Computed values

PrIr₄B₄ (P4₂/n, tetragonal) / r2SCAN meta-GGA / real relative permittivity (n² − k²) at 633 nm: 11 / imaginary part of the dielectric function at 633 nm: 19